Computed values

r2SCAN gives the Cl-H complex (off-center substitutional Cl at the Ru site, interstitial H) in hexagonal ruthenium (Ru) (P6$_3$/mmc, no. 194) (supercell of 96 sites, d(Cl–H) = 4.85 Å, no host neighbors in common, CN(Cl–Ru) = 3, CN(H–Ru) = 6) an excess relaxation volume of the pair over the two separated defects combined of -0.2 Å³, a maximum displacement d$_{max}$ of the host atoms of 0.08 Å, a Cl Bader charge of -0.47 e, a d$_{min}$(Cl-Ru) of 2.30 Å, an offset Δr(Cl) from the lattice site of 0.55 Å and a H Bader charge of -0.19 e.